First-principles data

- restructured surface of fluorine-containing amorphous SiO2 following uptake of 5.5 HF per nm², removal of one surface atom as H2O(g), surface unit cell of 1.45 nm²: HSE06//r2SCAN+rVV10 (remark: not checked against measurements; a rebuilt layer, which a real surface needn't reach; an upper bound; one patch of a glass that a learned potential made) ΔE_removal at the most favorable site found, with any ligands drawn from the surface 0.53 eV
- lone strontium atom on a free-standing one-layer 1H-WS2 membrane with one vacant S column (two S atoms missing), at its landing site: r2SCAN+rVV10 Q_B(Sr) 1.52 e, atomic moment of strontium by Hirshfeld analysis 0.00 μB, total magnetic moment 0 μB, minimum Sr–S distance 3.17 angstrom, minimum Sr–W distance 3.27 angstrom
- HfZrO4 in #7, Cu on the Hf site (Cu_Hf), polar orthorhombic phase, Hf and Zr in alternate (001) planes, charge +1, spin 2, about C1 symmetry, nucleus: Zr with 7 O at 2.04 to 2.30 Å, 3.62 Å from the atom with the most spin: HSE06 (remark: this charge is never the stable one; a lower, rearranged state exists) Voronoi atomic spin population ρ 0.004 electrons, local s-channel spin population (PAW-sphere projection) 0.002 electrons, integrated p spin density inside the atomic PAW sphere 0.001 electrons, d-orbital spin population in the atom's PAW sphere 0.001 electrons
- bare Mo(110) surface relative to amorphous SiO2 with 4.1 OH nm⁻², initial uptake of MoOCl4 after the inhibitor pyridine (100 Pa; a full layer wherever it stays), precursor gas at 10 Pa: transition-state theory on r2SCAN+rVV10 (no better than guessing on published processes) (remark: this method missed its lab check on sticking probabilities; first steps on ideal surfaces, not a film's selectivity; one patch of a glass that a learned potential made; the slab has a lower form; this approach missed its lab check on selectivity; uptake on Mo(110) may be too high) base-10 logarithm of the uptake rate on Mo(110) relative to SiO2 at 250 °C 1.2, base-10 logarithm of the uptake rate on Mo(110) relative to SiO2 at 400 °C 1.8, base-10 logarithm of the uptake rate on Mo(110) relative to SiO2 at 550 °C 2.3
- amorphous 5:1:3 indium-gallium-zinc oxide, O atom (bonded to 3 In at 2.06 to 2.13 Å), non-defective cell, melt-quench realization 2: r2SCAN with semicore states (remark: such values missed their lab check; a learned potential made the glass) ¹⁷O quadrupolar coupling constant C_Q 6.33 MHz
- gas-phase reaction Al(CH3)2Cl + N2H4 → Al(NH2NH)(CH3)2 + HCl: ωB97M-V//ωB97X-D3(BJ) H(products) − H(reactants) at 298 K 71.6 kJ mol⁻¹, reaction Gibbs free energy (T = 100 °C, p = 1 bar) 80.4 kJ mol⁻¹, reaction Gibbs free energy (T = 200 °C, p = 1 bar) 82.2 kJ mol⁻¹, reaction Gibbs free energy (T = 300 °C, p = 1 bar) 83.7 kJ mol⁻¹, reaction Gibbs free energy (T = 400 °C, p = 1 bar) 85.0 kJ mol⁻¹
- monoclinic Ga2O3, N on the O site (N_O), threefold-coordinated O site with two tetrahedral Ga neighbors, -1 charge state, free-carrier scattering neglected, defect concentration 1×10²⁰ cm⁻³, directionally averaged: HSE06 (partly with r2SCAN force constants) + T-matrix and Boltzmann transport (remark: the same calculation in r2SCAN missed its lab check on dopants that give free carriers; the defect's scattering is probably a little low; probably a little high, from the phonon mesh) κ_L reduction at 300 K 3.1 %, increase in thermal resistivity at 300 K 2.0 m K/kW
- Ru (0001), bare, reaction Hf(NMe2)4 → C8H23HfN4* + H* (by C-H scission; Hf(NMe2)4 = tetrakis(dimethylamido)hafnium) at a full inhibitor layer of CF3COOH (bound by CF3COOH → C2O2F3* + ½ H2; 6.3 per nm²), 1.57 nm² surface unit cell: r2SCAN+rVV10 (remark: not checked against measurements; other bonds change too; the inhibitors move aside, over an unknown barrier) energy of the adsorbed products relative to the separated reactants 0.60 eV
- isolated Pt adatom on the bare AlN(10-10) surface: PBEsol (remark: the same calculation in r2SCAN+rVV10 missed its lab check on metal adatoms) atomic adsorption energy with respect to the isolated atom (negative means binding) -4.469 eV
- dissociation of CH2NH2* into CH2NH* and H* on N-terminated ε-TaN(10-11): rev-vdW-DF2 (remark: not checked against measurements) energy change of the surface reaction, each species adsorbed on its own -1.28 eV
- Ni(NO)* → Ni* + NO* step on silicon-terminated NiSi2(111): RPBE//rev-vdW-DF2 (remark: this method puts whole depositions too far uphill; the surface itself rearranges) energy change of the surface reaction, each species adsorbed on its own 0.15 eV
- amorphous In-Ga-Zn oxide (In:Ga:Zn = 3:1:2), In atom (with a share of the trapped electrons; neighbours O at 2.11, 2.18 and 2.29 Å; nearest metal Zn at 2.67 Å; 4.36 Å from the defect) at interstitial H (charge -1; as a hydroxyl; nearest metals Ga at 2.3 Å, In at 2.7 Å, In at 2.7 Å, Zn at 3.1 Å and In at 3.2 Å): r2SCAN (remark: a learned potential made the glass; metals trap two of the electrons, and in HSE06 such forms are almost never as stable as charge +1; includes a lasting rearrangement of the glass) Δn_s in the atomic sphere relative to the same atom without the defect 0.22
- amorphous Al2SiO5: r2SCAN on r2SCAN+rVV10 cells (remark: a learned potential made the glass) static dielectric constant 6.53, electronic dielectric constant 2.55
- amorphous ternary oxide containing indium and gallium in a mole ratio of 2 to 1, In atom (bonded to 6 O; 3.77 Å from the defect) at an O vacancy (charge +2; the missing O was bonded to 2 In and 1 Ga; nearest metals Ga at 1.8 Å, In at 2.5 Å, In at 2.6 Å, In at 2.9 Å and In at 3.4 Å): r2SCAN (remark: such values missed their lab check, which had only other elements; a learned potential made the glass; includes a lasting rearrangement of the glass) ¹¹⁵In quadrupolar coupling constant C_Q -165 MHz, quadrupolar asymmetry 0.37
- beta-Ta2H, r2SCAN-relaxed structure, a < b < c: PBEsol resistivity–mean free path product for transport along a, constant-λ approximation 7.68 ×10⁻¹⁶ Ω m², product of bulk resistivity and electron mean free path for current along b, with constant mean free path 9.45 ×10⁻¹⁶ Ω m², ρλ along the c axis at constant λ 9.71 ×10⁻¹⁶ Ω m², ratio λ/⟨σ⟩ of mean free path to direction-averaged conductivity (constant λ) 8.85 ×10⁻¹⁶ Ω m²
- V_O near the SiO2/GaN interface on the polar faces of GaN, amorphous SiO2 on GaN(0001) (Ga face), interface no. 1, 2.5 Å from the interface into the SiO2, site with 2 Si nearest neighbours: HISS (remark: one site in one model; shallow levels aren't counted; a lower state of another sort isn't counted; the defect moves or rebonds away from this site; a charge may be bound only by the small cell) equilibrium charge state with E_F = E_VBM of GaN 2 e, thermodynamically stable charge state at E_F = E_CBM in GaN 0.00 e
- carbon interstitial in an asymmetric Σ27 CSL boundary of fcc copper, misorientation angle 35.4°, boundary planes (1 -4 1)/(-11 -4 5), site ranked 35 of 65 by stability with a machine-learned interatomic potential (1 = most stable), 1.23 solute atoms/nm²: r2SCAN + Landauer transport (remark: this method missed its lab check on pure metals' clean boundaries) additional specific resistance due to the solute 0.147 fΩ m², resistance-area product 0.314 fΩ m², 1 − T̄ (T̄ = mean electron transmission probability) 26.2 %, Landauer G/A 0.8343 ×10¹⁵ S/m²
- reaction MoO2(acac)2(g) + 15/16 (CH3)3CNH2(g) → Mo(s) + 19/8 CH3CCC(CH3)O(g) + 15/16 CH3CN(g) + 29/8 H2O(g), acac: acetylacetonate: CCSD(T) with measured sublimation enthalpies change in enthalpy on reaction, ΔH, at 298 K 6.19 eV
- gaseous AlMe2(iPr), name: isopropyldimethylaluminium: CCSD(T)//ωB97X-D3(BJ) (remark: not checked against measurements; the ion is at best metastable) AEA 0.10 eV, VDE (anion) 0.78 eV
- elementary step *AlH2(Me-amd) → *AlH2 + *Me-amd on Rh(111), Me-amd: N,N'-dimethylacetamidinate: r2SCAN+rVV10//rev-vdW-DF2 (remark: the same calculation in rev-vdW-DF2 missed its lab check; the slab's lower magnetic state isn't used) transition-state level on the energy profile, with the gas-phase reactant as zero -3.47 eV
- gas-phase dissociation GeH2(NHMe2) → GeH(NHMe2) + H: ωB97M-V//ωB97X-D3(BJ) (remark: not checked against measurements) bond dissociation energy (BDE) at 0 K 3.03 eV
- 4H-SiC in P63mc, Cr on Si's site, 4H polytype, charge 0, spin 1, on the quasi-cubic site of Si, about C3v symmetry, nucleus: Si with 4 C at 1.88 to 1.89 Å, 3.07 Å from the atom with the most spin, mean of 9 alike: HSE06 (remark: the isotropic part lacks core polarization) ²⁹Si isotropic hf coupling (A_xx + A_yy + A_zz)/3 -14.7 MHz, silicon-29 dipolar hyperfine coupling constant (A∥ − A_iso)/2 -1.11 MHz
- (Ca, Ta) co-doped rutile TiO2 with 1 Ca and 2 Ta on Ti sites in 16 formula units, most stable arrangement identified, P1 cell fully relaxed at 0 GPa: r2SCAN+rVV10 (remark: not checked against measurements; the rutile cell can't hold a distortion that may lower it) maximum deviation of oxygen from its ideal crystallographic position 0.27 angstrom
- reaction Sc(MeCp)* → Sc(cyclo[C(CH2)CHCHCHCH])* + H* on Al/Sc-terminated Al3Sc(111): rev-vdW-DF2 (remark: the barrier may be too low, as DFT didn't follow the whole path) C–H distance in the transition state, breaking bond 1.75 angstrom, magnitude of the imaginary frequency at the transition state in the rigid-slab approximation 907 cm-1, Q_ads^TS (Bader, net) 0.30 e, ZPE difference between transition state and initial state -0.16 eV